{"compound": "beta-silicon carbide", "system": "RTA, 300 K", "method": "HSE06 (partly with r2SCAN force constants) + Boltzmann transport (3- and 4-phonon and isotope scattering)", "phonon frequency at 10% thermal conductivity accumulation [THz]": 1.5, "phonon frequency at 50% thermal conductivity accumulation [THz]": 5.5, "phonon frequency at 90% thermal conductivity accumulation [THz]": 11}